B1 Hf2 Se1 (space group No. 160), using the Hf2CSe cell parameters | PBEsol | resistivity at 300 K: 29.0 μΩ cm
As1 In3 P2 (space group No. 186) | PBEsol | calculated smallest direct gap: 0.208 eV
I1 P1 Zn1 (space group No. 63) | rVV10 | density of states within about 0.2 eV of the Fermi level: 0.189 states/eV per atom | shear modulus (Hill average): 14.73 GPa | Young's modulus (Hill average): 37.99 GPa | Poisson's ratio (Hill average): 0.289
Mg1 Rh3 Ti2 (space group No. 123) | PBEsol | volume: 14.6 Å³ per atom
Ag1 Ti1 Zr1 (space group No. 107), -1% axial strain in the [100] direction | EAM (force field) (remark: without LO-TO splitting) | highest zone-center phonon frequency: 221 cm⁻¹
In1 K1 S1 (space group No. 11), (001)-plane biaxial strain: +1% | PBEsol (remark: without LO-TO splitting) | highest zone-center phonon frequency: 224 cm⁻¹
Ag1 Br4 Cs1 Cu1 Li1 (space group No. 5) | rSCAN (remark: doubtful: it includes the strain energy of another functional's geometry) | formation energy: -1.21 eV per atom
Al2 As3 In3 P2 (space group No. 44) | HSE06 | lattice constant a: 4.128 Å | lattice constant b: 4.139 Å | lattice constant c: 29.31 Å | density: 4.543 g/cm³ | mean distance to the nearest neighbour: 2.514 Å | shortest distance from P to its first shell of neighbours: 2.418 Å
Mo3 Ni2 Ta1 (space group No. 42) | HSE06 | bulk modulus: 258 GPa
BaSrHf3Se8 (space group Cm) | HLE17 | calculated band gap: 1.56 eV
NaIrS2 (space group R3m) | LDA | hole mass (harmonic mean over directions): 0.948 m_e
Ba1 Ca1 Mg1 (space group No. 107), (110)-plane biaxial strain: -1% | LDA | volume: 36.9 Å³ per atom
K2TlPBr6 (space group R-3) | PBEsol | lowest optical phonon at the zone centre (negative if imaginary): 38.52 cm⁻¹
Li3 Zn1 (space group No. 187) | optB86b-vdW | formation energy: -0.03 eV per atom
Bi1 Mg1 Tl1 (space group No. 216) | HSE06 (remark: doubtful) | hole mass (harmonic mean over directions): 0.110 m_e
Cu2 Hg1 S4 Si1 (space group No. 7) | N12 | mean electron effective mass: 0.22 electron masses
Al3 Pd1 Zr2 (space group No. 166) | PBEsol+DMFT | largest lasting moment of a d shell in the paramagnet: 0.000 μB | largest instantaneous moment of a d shell: 0.764 μB | mass enhancement of the quasiparticles: 1.002
VPtAl (space group F-43m) | r²SCAN | volume: 16.7 Å³ per atom
Ba1 Cu2 Sn2 (space group No. 12) | PBEsol (remark: without LO-TO splitting) | highest zone-center phonon frequency: 202 cm⁻¹
Cd3Hg2Se5 (space group I-4m2) | Stillinger-Weber (force field) | lowest optical phonon at the zone centre (negative if imaginary): 43.78 cm⁻¹
In2 Sb1 (space group No. 194) | rSCAN | volume: 27.3 Å³ per atom
O2 S1 Sr1 Zr1 (space group No. 99) | WC | formation energy: -2.92 eV per atom
ordered CdS0.2Te0.8 (space group No. 160) | PET-MAD-S 1.6 (machine-learned potential) | formation energy: -0.60 eV per atom
Cl2 Li5 N1 (space group No. 71) | PET-OMAD-S (machine-learned potential) | formation energy: -1.15 eV per atom